Compound & Space group & System & Theory & Remark & Surface energy γ [J/m2] \\
\hline
AuZn(10$\bar{1}$0) & P6$_{3}$/mmc & 6.8 Å thick film & SevenNet-l3i5 (machine-learned potential) & - & 0.50 \\
TiSi(010) & Cmmm & 4.1 Å thick film & MACE-MPA-0 (machine-learned potential) & - & 1.19 \\
Sc$_{2}$InGaO$_{6}$(10$\bar{1}$0) & P$\bar{3}$m1 & 11.7 Å thick film & PBEsol & - & 0.85 \\
Si2N2O & Cmc21 & (110) surface, 14.1 Å film & PET-OMAD-S (machine-learned potential) & - & 1.92 \\
B2 RhAl & Pm-3m & (110) surface, 12.7 Å film & PBEsol & doubtful: it includes the strain energy of another functional's geometry & 2.09 \\
NbW(010) & Cmmm & 6.8 Å thick film & PET-MAD-S 1.6 (machine-learned potential) & - & 2.85 \\
K2NiF4-type Ba$_{2}$RuO$_{4}$(001) & I4/mmm & 13.6 Å thick film & MACE-MPA-0 (machine-learned potential) & - & 0.33 \\
rutile MoO$_{2}$(001) & - & 4.8 Å thick film & PBE & - & 1.35 \\
W$_{3}$Mo(010) & Immm & 8.9 Å thick film & r2SCAN & doubtful: it includes the strain energy of another functional's geometry & 3.44 \\
Ba$_{6}$GeI$_{4}$Si & Fdd2, No. 43 & (010) face, 3.6 Å thick layer & PW91 & doubtful: it includes the strain energy of another functional's geometry & 0.35 \\
hexagonal Gd2O3 & P-3m1 & (0001) surface, 11.5 Å film & PBEsol & doubtful: it includes the strain energy of another functional's geometry & 0.82 \\
ZnSiN$_{2}$(11$\bar{2}$0) & R3m & 6.1 Å thick film & PBE & - & 1.01 \\